When Zn4CdSe4S in Imm2 is calculated with Boltzmann equation in the hybrid HSE06, the share of the lattice thermal conductivity that is tunnelling between modes at 300 K by the Boltzmann equation in HSE06 is 2.00 %, the ratio of the best direction's lattice thermal conductivity to the worst's at 300 K by the Boltzmann equation in HSE06 is 1.35, the lattice thermal conductivity in its worst direction at 300 K by the Boltzmann equation in HSE06 is 8.63 W/(m K), the mean width of the phonons, as a share of their frequency, at 300 K by the Boltzmann equation in HSE06 is 1.10 % and the mean lattice thermal conductivity in HSE06 at 300 K is 10.1 W/(m K).

When Zn2SrO3 in Immm is calculated with Boltzmann equation in the hybrid HSE06, the share of the lattice thermal conductivity that is tunnelling between modes at 300 K by the Boltzmann equation in HSE06 is 11.81 %, the ratio of the lattice thermal conductivity in HSE06 at 300 K in the best direction to that in the worst is 1.18, the lattice thermal conductivity in HSE06 at 300 K in the worst direction is 3.64 W/(m K), the mean width of the phonons, as a share of their frequency, in HSE06 at 300 K is 5.6 % and the mean lattice thermal conductivity at 300 K by the Boltzmann equation in HSE06 is 4.00 W/(m K).